monoclinic Zn3MgO4 [Cc] by PET-OMat-S (machine-learned potential) => energy relative to the Pc ordering 0.036 meV atom⁻¹